Crystal & Case & Method & Remark & Energy relative to 0.875 perovskite SrTiO3 + 0.125 perovskite SrSnO3 [meV per formula unit] \\
\hline
Sn-alloyed SrTiO$_{3}$ perovskite with 1 Sn on the Ti sublattice per 8 formula units & no external stress & DFT-LDA & not checked against measurements & 22.3 \\